DFT results

With r²SCAN+rVV10, we obtain for BaSnAs2 (I4/mcm, no. 140) a crystal density of 6.00 g cm⁻³, a signed distance to the hull of all other phases (positive above) of 1 meV/atom, a cohesion energy of 3.75 eV atom⁻¹ and an electronic density of states at the Fermi level N(EF) of 0.02 per eV per atom.
With DFT (r2SCAN), we obtain for Y3NiTe (C2/m, no. 12) (remark: the magnetic order is undecided) a highest magnetic moment on any atom of 0.13 μ_B, a saturation magnetic polarisation Js of 0.07 T and an absolute value of the spin polarization at EF of 19 %.